Simulation summary

When sulfur-site fluorine in Rb<sub>2</sub>GeS<sub>3</sub> in #12 (site multiplicity 4, Wyckoff letter i, coordinates 0.39, 0, 0.59) is calculated with r2SCAN+rVV10 with HSE06 band edges, the zero-phonon line for hole capture in charge state -1 is 1.99 eV, the relaxation energy for hole capture in charge state -1 is 1.08 eV, the ⟨ħω⟩ (h⁺ capture, initial q = -1) is 23 meV, the Huang–Rhys factor (lower bound) for hole capture in the -1 charge state is 47.2, the classical NMP hole-capture barrier (initial charge state -1) is 0.19 eV and the emission peak energy for radiative hole capture in charge state -1 is 0.90 eV.
We ran HSE on a silicon substitutional next to a tin substitutional in cubic diamond (carbon) (remark: Si_C–Sn_C(-2) may not be converged) and found that its binding energy (energy cost of separating the pair) for E<sub>F</sub> at the CBM is -1.96 eV.